Calculated properties

When the ThCr2Si2-type PuCo2Si2 (103) surface (Co-terminated, with Si beneath) is calculated with r2SCAN meta-GGA, the out-of-plane displacement of outer cobalt atoms (positive away from the slab centre) is -0.24 Å.